DFT results

compound, space group, system, theory, remark, substitution energy [eV]
TaSiAs, P4/nmm, "Hf_Ta defect, site fraction 1/8", DFT (r2SCAN), -, -0.7
InCu7O4, C2/m, "N_O defect (3-fold site), site fraction 1/8", SevenNet-l3i5 (machine-learned potential), doubtful: it relaxed to a cell whose proportions differ from the given one's by over 8%, 2.6